monoclinic Hf₂ZrS₃Se₃ (space group Cm, #8), two-dimensional structure, thickness of 2 layers / PBE+D3(BJ) / theoretical smallest direct gap: 0.683 eV